First-principles data

According to one-shot HSE06 on r2SCAN+rVV10 orbitals and geometries, a free-standing ZrO<sub>2</sub> slab (parent phase: monoclinic P21/c, orientation: (001), cation layers: 5) (bare surfaces) (remark: not checked against measurements) has a surface energy (mean of both faces) of 1.47 J/m² and an energy relative to the bulk monoclinic (P21/c) phase of 492.6 meV per cation. According to PBEsol on r2SCAN+rVV10 geometries, a free-standing HfO<sub>2</sub> slab (parent phase: monoclinic P21/c, orientation: (011), cation layers: 3) (bare surfaces) (remark: not checked against measurements) has a surface energy (mean of both faces) of 1.74 J/m², an energy relative to the bulk monoclinic (P21/c) phase of 1350.4 meV per cation and a magnitude of the difference between its faces' vacuum levels of 0.60 eV.